First-principles data

Q: What does GGA-PBEsol give for rhombohedral Li₅HF₄ in R-3m, #166 (biaxial ε_∥ = +2%, (0001) plane)?
A: The lowest ω_opt(Γ) (< 0 if imaginary) is 106.5 cm^-1, the relative permittivity ε_r (electronic contribution, averaged over directions) is 2.369, the direction-averaged n(0) is 1.539 and the linear birefringence (e-ray index minus o-ray index) is -0.053.